First-principles data

Task: estimate the PET-OMat-S (machine-learned potential) result for MnSc2S3 (Immm, #71) (remark: not the ground state).
Answer: volume 17.5 Å3/atom